Calculated properties

Task: estimate the LAK on r²SCAN geometries result for an O atom (bonded to 2 Ga and 1 Zn; 3.37 Å from the defect) at interstitial H (charge +1; as a hydroxyl; nearest metals Zn at 2.3 Å, Zn at 2.4 Å, Ga at 2.5 Å, Zn at 2.8 Å and Zn at 3.0 Å) in amorphous Ga-Zn oxide (Ga:Zn = 1:2) (remark: such values missed their lab check; a learned potential made the glass).
Answer: C_Q (e²qQ/h) of ¹⁷O 5.11 MHz

Task: estimate the DFT-r2SCAN result for an O atom (bonded to 1 In, 2 Ga and 1 Zn; 3.45 Å from the defect) at interstitial H (charge +1; as a hydroxyl; nearest metals Ga at 2.4 Å, In at 2.7 Å, Ga at 3.0 Å, Zn at 3.1 Å and Ga at 3.4 Å) in amorphous In-Ga-Zn oxide (In:Ga:Zn = 1:4:1) (remark: such values missed their lab check; a learned potential made the glass; the sign means little, as η is near 1).
Answer: C_Q (e²qQ/h) of ¹⁷O 2.04 MHz and electric field gradient asymmetry parameter 0.96

Q: What does LAK on r²SCAN geometries give for an O atom (bonded to 4 In; 2.99 Å from the defect) at an O vacancy holding one H (charge +1; as H on metal; the missing O was bonded to 3 In and 1 Zn; nearest metals In at 2.1 Å, In at 2.2 Å, Zn at 2.2 Å, In at 2.4 Å and Ga at 2.9 Å) in amorphous InGaZnO_x (In/Ga/Zn molar ratio 3/1/1) (remark: such values missed their lab check; a learned potential made the glass)?
A: The C_Q (e²qQ/h) of ¹⁷O is 3.45 MHz.

Q: What does DFT-r2SCAN give for an O atom (bonded to 1 In and 2 Ga; 3.29 Å from the defect) at an O vacancy holding one H (charge +1; as H on metal; the missing O was bonded to 2 In and 2 Ga; nearest metals In at 2.1 Å, Ga at 2.2 Å, Ga at 2.4 Å, In at 2.5 Å and Zn at 2.9 Å) in amorphous In-Ga-Zn oxide (In:Ga:Zn = 2:3:1) (remark: such values missed their lab check; a learned potential made the glass)?
A: The C_Q (e²qQ/h) of ¹⁷O is 5.62 MHz and the electric field gradient asymmetry parameter is 0.07.

Task: estimate the DFT-r2SCAN result for an O atom (bonded to 3 In at 2.01 to 2.07 Å) in amorphous InGaZnO_x (In/Ga/Zn molar ratio 10/1/1) (quenched structure 7, no defects) (remark: such values missed their lab check; a learned potential made the glass).
Answer: C_Q (e²qQ/h) of ¹⁷O 5.52 MHz and electric field gradient asymmetry parameter 0.54

Task: estimate the HSE06 on r²SCAN geometries result for an O atom (bonded to 3 Ga at 1.81 to 1.98 Å) in amorphous In-Ga-O with In:Ga = 1:5 (quenched structure 6, no defects) (remark: such values missed their lab check; a learned potential made the glass).
Answer: C_Q (e²qQ/h) of ¹⁷O 4.89 MHz

Q: What does DFT-r2SCAN give for an O atom (of a hydroxyl; neighbours Ga at 1.89 Å (which has 5 O), Ga at 1.94 Å (4 O); H at 0.984 Å; 0.98 Å from the defect) at an O vacancy holding two H (charge +2; as one H on metal and a hydroxyl; the missing O was bonded to 3 Ga; nearest metals Ga at 2.0 Å, Ga at 2.1 Å, Ga at 2.3 Å, Ga at 2.8 Å and Ga at 3.1 Å) in amorphous In-Ga-O with In:Ga = 1:2 (remark: such values missed their lab check; a learned potential made the glass)?
A: The C_Q (e²qQ/h) of ¹⁷O is 7.32 MHz and the electric field gradient asymmetry parameter is 0.52.

Q: What does LAK on r²SCAN geometries give for an O atom (bonded to 3 In and 1 Ga; 1.71 Å from the defect) at an O vacancy (charge +2; the missing O was bonded to 2 In and 1 Ga; nearest metals In at 2.0 Å, In at 2.1 Å, Ga at 2.4 Å, In at 2.9 Å and Ga at 3.4 Å) in amorphous In-Ga-O with In:Ga = 2:1 (remark: such values missed their lab check; a learned potential made the glass; includes a lasting rearrangement of the glass; the sign means little, as η is near 1)?
A: The C_Q (e²qQ/h) of ¹⁷O is -1.40 MHz.

Task: estimate the LAK on r²SCAN geometries result for an O atom (bonded to 2 Ga and 1 Zn; to 2 Ga and 2 Zn without the defect; 2.82 Å from the defect) at an O vacancy (charge +2; the missing O was bonded to 2 Ga and 1 Zn; nearest metals Ga at 2.5 Å, Zn at 2.7 Å, Ga at 2.7 Å, Ga at 2.9 Å and Ga at 3.1 Å) in amorphous In-Ga-Zn oxide (In:Ga:Zn = 1:2:1) (remark: such values missed their lab check; a learned potential made the glass).
Answer: C_Q (e²qQ/h) of ¹⁷O 1.87 MHz

Task: estimate the HSE06 on r²SCAN geometries result for an O atom (bonded to 4 Zn; 3.06 Å from the defect) at an O vacancy holding two H (charge 0; as two H on metals; the missing O was bonded to 1 In and 3 Zn; nearest metals Zn at 1.9 Å, Zn at 2.0 Å, In at 2.1 Å, Zn at 2.7 Å and Zn at 2.9 Å) in amorphous In-Zn-O with In:Zn = 1:2 (remark: such values missed their lab check; a learned potential made the glass).
Answer: C_Q (e²qQ/h) of ¹⁷O -2.81 MHz

Q: What does DFT-r2SCAN give for an O atom (bonded to 1 In and 3 Zn; 3.18 Å from the defect) at an O vacancy holding one H (charge +1; as H on metal; the missing O was bonded to 2 In and 1 Zn; nearest metals Zn at 2.0 Å, In at 2.1 Å, In at 2.5 Å, Zn at 2.8 Å and Zn at 3.2 Å) in amorphous In-Zn-O with In:Zn = 1:5 (remark: such values missed their lab check; a learned potential made the glass)?
A: The C_Q (e²qQ/h) of ¹⁷O is 2.68 MHz and the electric field gradient asymmetry parameter is 0.32.

Task: estimate the LAK on r²SCAN geometries result for an O atom (bonded to 3 In and 1 Zn; to 2 In and 1 Zn without the defect; 3.62 Å from the defect) at interstitial H (charge -1; as a hydroxyl; nearest metals In at 2.6 Å, In at 2.7 Å, Ga at 2.7 Å, In at 2.8 Å and In at 3.0 Å) in amorphous InGaZnO_x (In/Ga/Zn molar ratio 2/1/2) (remark: such values missed their lab check; a learned potential made the glass; it may ionize in a larger cell; metals trap two of the electrons, and in HSE06 such forms are almost never as stable as charge +1; includes a lasting rearrangement of the glass).
Answer: C_Q (e²qQ/h) of ¹⁷O -2.47 MHz

Task: estimate the DFT-r2SCAN result for an O atom (bonded to 2 Ga and 1 Zn at 1.81 to 1.93 Å) in amorphous Ga-Zn-O with Ga:Zn = 1:1 (quenched structure 5, no defects) (remark: such values missed their lab check; a learned potential made the glass).
Answer: C_Q (e²qQ/h) of ¹⁷O 5.53 MHz and electric field gradient asymmetry parameter 0.40

Q: What does LAK on r²SCAN geometries give for an O atom (bonded to 3 In and 1 Ga; 2.96 Å from the defect) at interstitial H (charge -1; as a hydroxyl; nearest metals Ga at 2.6 Å, In at 2.7 Å, In at 2.8 Å, In at 3.0 Å and In at 3.4 Å) in amorphous InGaZnO_x (In/Ga/Zn molar ratio 3/2/1) (remark: such values missed their lab check; a learned potential made the glass; it may ionize in a larger cell; metals trap two of the electrons, and in HSE06 such forms are almost never as stable as charge +1)?
A: The C_Q (e²qQ/h) of ¹⁷O is -2.16 MHz.

Task: estimate the HSE06 on r²SCAN geometries result for an O atom (bonded to 3 In at 2.07 to 2.09 Å) in amorphous In-Ga-O with In:Ga = 1:1 (quenched structure 8, no defects) (remark: such values missed their lab check; a learned potential made the glass).
Answer: C_Q (e²qQ/h) of ¹⁷O 5.59 MHz

Task: estimate the DFT-r2SCAN result for an O atom (bonded to 2 Ga and 1 Zn at 1.84 to 1.96 Å) in amorphous Ga-Zn-O with Ga:Zn = 5:1 (quenched structure 6, no defects) (remark: such values missed their lab check; a learned potential made the glass).
Answer: C_Q (e²qQ/h) of ¹⁷O 3.77 MHz and electric field gradient asymmetry parameter 0.49

Q: What does HSE06 on r²SCAN geometries give for an O atom (bonded to 2 Ga and 1 Zn at 1.84 to 1.96 Å) in amorphous Ga-Zn-O with Ga:Zn = 2:1 (quenched structure 4, no defects) (remark: such values missed their lab check; a learned potential made the glass)?
A: The C_Q (e²qQ/h) of ¹⁷O is 6.42 MHz.

Task: estimate the HSE06 on r²SCAN geometries result for an O atom (bonded to 1 In, 1 Ga and 1 Zn; 2.98 Å from the defect) at interstitial H (charge -1; as H on metal; nearest metals Ga at 1.7 Å, Zn at 1.7 Å, Zn at 2.7 Å, Ga at 3.3 Å and Ga at 3.3 Å) in amorphous InGaZnO₄ (remark: such values missed their lab check; a learned potential made the glass; usually not the lowest form at this charge; includes a lasting rearrangement of the glass).
Answer: C_Q (e²qQ/h) of ¹⁷O 5.20 MHz

Task: estimate the HSE06 on r²SCAN geometries result for an O atom (bonded to 3 In and 1 Zn at 2.07 to 2.20 Å) in amorphous In-Zn-O with In:Zn = 2:1 (quenched structure 8, no defects) (remark: such values missed their lab check; a learned potential made the glass).
Answer: C_Q (e²qQ/h) of ¹⁷O 3.45 MHz

Q: What does LAK on r²SCAN geometries give for an O atom (bonded to 1 In, 1 Ga and 2 Zn; 3.02 Å from the defect) at an O vacancy (charge +2; the missing O was bonded to 2 In and 1 Zn; nearest metals In at 2.3 Å, In at 2.5 Å, Zn at 2.8 Å, Ga at 2.9 Å and Ga at 3.0 Å) in amorphous InGaZnO_x (In/Ga/Zn molar ratio 2/1/3) (remark: such values missed their lab check; a learned potential made the glass)?
A: The C_Q (e²qQ/h) of ¹⁷O is 1.69 MHz.

Task: estimate the LAK on r²SCAN geometries result for an O atom (bonded to 1 In and 2 Ga; 3.98 Å from the defect) at interstitial H (charge -1; as H on metal; nearest metals In at 1.8 Å, In at 2.3 Å, Ga at 2.4 Å, Ga at 2.6 Å and Ga at 2.9 Å) in amorphous In-Ga-O with In:Ga = 3:1 (remark: such values missed their lab check; a learned potential made the glass; it may ionize in a larger cell; usually not the lowest form at this charge).
Answer: C_Q (e²qQ/h) of ¹⁷O 3.78 MHz

Q: What does DFT-r2SCAN give for an O atom (bonded to 1 Ga and 2 Zn at 1.81 to 1.95 Å) in amorphous InGaZnO_x (In/Ga/Zn molar ratio 1/1/4) (quenched structure 5, no defects) (remark: such values missed their lab check; a learned potential made the glass)?
A: The C_Q (e²qQ/h) of ¹⁷O is -4.33 MHz and the electric field gradient asymmetry parameter is 0.74.

Q: What does HSE06 on r²SCAN geometries give for an O atom (bonded to 4 Zn at 1.94 to 2.00 Å) in amorphous InGaZnO_x (In/Ga/Zn molar ratio 5/1/6) (quenched structure 6, no defects) (remark: such values missed their lab check; a learned potential made the glass)?
A: The C_Q (e²qQ/h) of ¹⁷O is -2.09 MHz.

Task: estimate the HSE06 on r²SCAN geometries result for an O atom (bonded to 4 In; 3.18 Å from the defect) at an O vacancy holding one H (charge +1; as H on metal; the missing O was bonded to 3 In; nearest metals In at 1.9 Å, In at 2.0 Å, In at 2.1 Å, In at 3.6 Å and In at 3.7 Å) in amorphous In-Zn-O with In:Zn = 5:1 (remark: such values missed their lab check; a learned potential made the glass; the sign means little, as η is near 1).
Answer: C_Q (e²qQ/h) of ¹⁷O 2.11 MHz

Q: What does DFT-r2SCAN give for an O atom (bonded to 1 In and 3 Zn; 2.99 Å from the defect) at interstitial H (charge -1; as a hydroxyl; nearest metals Zn at 2.6 Å, Zn at 2.6 Å, In at 2.7 Å, In at 2.7 Å and Zn at 3.0 Å) in amorphous In-Zn oxide (In:Zn = 1:1) (remark: such values missed their lab check; a learned potential made the glass; it may ionize in a larger cell; metals trap two of the electrons, and in HSE06 such forms are almost never as stable as charge +1; includes a lasting rearrangement of the glass)?
A: The C_Q (e²qQ/h) of ¹⁷O is 2.38 MHz and the electric field gradient asymmetry parameter is 0.89.

Task: estimate the HSE06 on r²SCAN geometries result for an O atom (bonded to 2 In and 1 Ga; 3.82 Å from the defect) at an O vacancy (charge +2; the missing O was bonded to 2 In and 1 Ga; nearest metals In at 2.0 Å, Ga at 2.1 Å, In at 2.7 Å, Zn at 3.1 Å and Ga at 3.1 Å) in amorphous InGaZnO_x (In/Ga/Zn molar ratio 4/1/1) (remark: such values missed their lab check; a learned potential made the glass).
Answer: C_Q (e²qQ/h) of ¹⁷O 4.73 MHz

Task: estimate the LAK on r²SCAN geometries result for an O atom (bonded to 5 Zn; 2.42 Å from the defect) at an O vacancy holding one H (charge +1; as H on metal; the missing O was bonded to 4 Zn; nearest metals Zn at 1.9 Å, Zn at 2.0 Å, Zn at 2.0 Å, Zn at 2.4 Å and Zn at 3.1 Å) in amorphous Ga-Zn-O with Ga:Zn = 1:5 (remark: such values missed their lab check; a learned potential made the glass).
Answer: C_Q (e²qQ/h) of ¹⁷O 1.37 MHz